Simulation summary

We ran rev-vdW-DF2 on SiH2CH3 adsorbed on Si-terminated NbSi2(10-12) precovered with 9.1 Cl per nm² (1.53 nm² cell) (remark: the surface itself rearranges; the layer rearranges into a higher form than its reference, and a lower one may exist; the layer has a lower arrangement that the search missed; the search may have missed a lower arrangement of the layer; may include a further rebuilding of the surface) and found that its net Bader charge of the adsorbate is 0.25 e, its change in work function due to adsorption is -0.11 eV and its harmonic ν_max of the adsorbate is 3043 1/cm.

We ran rev-vdW-DF2 on NH2NH on Ru(10-15) precovered with C7H11 (2,4-dimethylpentadienyl) at 1.2 per nm² (1.69 nm² cell, dmpd: 2,4-dimethylpentadienyl) and found that its net Bader charge of the adsorbate is -0.33 e, its change in work function due to adsorption is -0.29 eV and its harmonic ν_max of the adsorbate is 3338 1/cm.